{"formula": "GaAs (F-43m) with Ti on 3.12% of the Ga sites (6.9×10²⁰ cm⁻³)", "case": "periodic array of neutral dopants, at the undoped r2SCAN lattice, site symmetry -42m, no spin-orbit coupling", "xc": "DFT (r2SCAN)", "remark": "not checked against measurements; another form is close in energy, and other methods may prefer it", "share of the conduction band edge on Ti [%]": 0.1, "spin splitting of the conduction band edge (minority minus majority) [eV]": 0.003}